DFT results

WVSTe3 (P3m1, no. 156), in the unit cell of WMoSTe3
functional: r²SCAN+rVV10
mean distance to the closest neighbouring atom: 2.605 Å
⟨d⟩ from the V site to its 6 NNs: 2.611 Å

In2Al3N3P2 (R3m, no. 160), in the unit cell of Ga2Al3N3P2
functional: r²SCAN
mean distance to the closest neighbouring atom: 1.995 Å
average first-shell bond length around the In site: 2.082 Å

BaCoSn3 (I4mm, no. 107), +1.2% shear deformation between [110] and [001]
functional: r²SCAN
mean distance to the closest neighbouring atom: 2.717 Å
shortest Ba–X distance (X in the first shell): 3.462 Å
maximum distance from Ba to its first-shell neighbors: 3.867 Å

LiMnBi (P4/nmm, no. 129), in the unit cell of LiMnSb
functional: PBEsol
mean distance to the closest neighbouring atom: 2.725 Å
⟨d⟩ from the Bi site to its 8 NNs: 2.729 Å

MnCo4Al5 (P4/mmm, no. 123), in the unit cell of MnCo4Ga5
functional: PBEsol
mean distance to the closest neighbouring atom: 2.466 Å
average first-shell bond length around the Al site: 2.550 Å

Au3Ni4In2 (C2/m, no. 12), +2% (001) biaxial strain, out-of-plane dimension fixed
functional: r²SCAN
mean distance to the closest neighbouring atom: 2.660 Å
shortest In–X distance (X in the first shell): 2.636 Å
maximum distance from In to its first-shell neighbors: 2.949 Å

Mo3MnSn2C2 (P3m1, no. 156), in the unit cell of Mo3MnGa2C2
functional: r²SCAN
mean distance to the closest neighbouring atom: 2.218 Å
average first-shell bond length around the Sn site: 2.956 Å

TaSn3S4Te4 (Pm, no. 6), in the unit cell of TaMo3S4Te4
functional: r²SCAN+D3(BJ)
mean distance to the closest neighbouring atom: 2.548 Å
⟨d⟩ from the Sn site to its 6 NNs: 2.901 Å

LaAu (P6_3/mmc, no. 194), in the unit cell of LaPt
functional: r²SCAN
mean distance to the closest neighbouring atom: 2.950 Å
⟨d⟩ from the Au site to its 8 NNs: 2.992 Å

Zn2Si2PSb2As (C2, no. 5), +4.5% (001) biaxial strain, out-of-plane dimension fixed
functional: HSE06
mean distance to the closest neighbouring atom: 2.469 Å
shortest Si–X distance (X in the first shell): 2.357 Å
maximum distance from Si to its first-shell neighbors: 2.634 Å

TiCoNi2Ge2 (P4mm, no. 99), in the unit cell of TiPdNi2Ge2
functional: r²SCAN
mean distance to the closest neighbouring atom: 2.448 Å
⟨d⟩ from the Co site to its 13 NNs: 2.878 Å

B2PAs (P3m1, no. 156), +2.4% (0001) biaxial strain, out-of-plane dimension fixed
functional: PBEsol
mean distance to the closest neighbouring atom: 2.013 Å
shortest B–X distance (X in the first shell): 1.976 Å
maximum distance from B to its first-shell neighbors: 2.100 Å

Ti3S3Se2Te (P3m1, no. 156), in the unit cell of Zr3S3Se2Te
functional: r²SCAN+D3(BJ)
mean distance to the closest neighbouring atom: 2.558 Å
⟨d⟩ from the Ti site to its 6 NNs: 2.582 Å

zinc-blende ZnTe, +1.2% shear deformation between [110] and [001]
functional: HSE06
mean distance to the closest neighbouring atom: 2.656 Å
shortest Te–X distance (X in the first shell): 2.656 Å
maximum distance from Te to its first-shell neighbors: 2.667 Å

Sr4Pd8Bi3Sb (Fmm2), +3% biaxial strain in the (010) plane, other dimensions held
functional: r²SCAN
mean distance to the closest neighbouring atom: 2.822 Å
shortest Sb–X distance (X in the first shell): 2.678 Å
maximum distance from Sb to its first-shell neighbors: 2.745 Å

SrGeP2O8 (C2/m), +2.4% biaxial strain in the (001) plane, other dimensions held
functional: r²SCAN
mean distance to the closest neighbouring atom: 1.653 Å
shortest P–X distance (X in the first shell): 1.506 Å
maximum distance from P to its first-shell neighbors: 1.568 Å

Ba2PtNiO6 (R-3, no. 148), in the unit cell of Sr2PtNiO6
functional: PBEsol
mean distance to the closest neighbouring atom: 2.066 Å
⟨d⟩ from the Ba site to its 9 NNs: 2.683 Å

TiNbNi2Zn2 (P-3m1), +1.5% biaxial strain in the (0001) plane, other dimensions held
functional: r²SCAN
mean distance to the closest neighbouring atom: 2.518 Å
shortest Zn–X distance (X in the first shell): 2.494 Å
maximum distance from Zn to its first-shell neighbors: 2.823 Å

Cr8Co (I4/mmm, no. 139), ε = +2.4% along [100], all other strain components zero
functional: PBEsol
mean distance to the closest neighbouring atom: 2.435 Å
shortest Cr–X distance (X in the first shell): 2.415 Å
maximum distance from Cr to its first-shell neighbors: 2.474 Å

SnC9Si2 (P-4m2, no. 115), ε = +3.6% along [110], all other strain components zero
functional: r²SCAN
mean distance to the closest neighbouring atom: 1.755 Å
shortest C–X distance (X in the first shell): 1.664 Å
maximum distance from C to its first-shell neighbors: 1.851 Å

Cu2SiSe3 (Cc), +4.5% biaxial strain in the (100) plane, other dimensions held
functional: r²SCAN
mean distance to the closest neighbouring atom: 2.370 Å
shortest Se–X distance (X in the first shell): 2.282 Å
maximum distance from Se to its first-shell neighbors: 2.567 Å

HfTiVTa2C5 (Pm, no. 6), +2.4% (001) biaxial strain, out-of-plane dimension fixed
functional: r²SCAN
mean distance to the closest neighbouring atom: 2.193 Å
shortest V–X distance (X in the first shell): 2.036 Å
maximum distance from V to its first-shell neighbors: 2.383 Å

Na2TlInCl4 (Imma), on the lattice of Na2TlInBr4
functional: HSE06
mean distance to the closest neighbouring atom: 3.122 Å
⟨d⟩ from the Cl site to its 6 NNs: 3.192 Å

AlMoN2 (Pmma), on the lattice of VMoN2
functional: r²SCAN
mean distance to the closest neighbouring atom: 2.087 Å
⟨d⟩ from the Al site to its 6 NNs: 2.081 Å